Within r²SCAN+rVV10 with HSE06 band edges, R-3m NaHoS2(10-14) on Fd-3m Si(110), fit 3 (remark: 4f levels left out) is found to have a valence offset (film less substrate) of -2.15 eV and a conduction offset (film less substrate) of -0.156 eV.